When a nanosheet of WS2 [#194] (N = 5 layers) is calculated with r2SCAN+rVV10, the computed minimum direct band gap is 1.924 eV. When bulk WS2 (P63/mmc) is measured, the smallest direct gap is 1.98 eV (300 K, A exciton transition energy, exciton binding not added).
When the (11-20) surface of B2NP [#160] (5.8 Å thick) is calculated with DFT-LDA, the computed minimum direct band gap is 1.061 eV.